{"compound": "Hf4Nb4Ni3Pd", "space_group": "I4mm", "method": "HISS", "remark": "doubtful: it includes the strain energy of another functional's geometry", "ΔH_mix relative to HfNbPd (P4/nmm) and HfNbNi (P4/nmm) [meV per atom]": 10.49}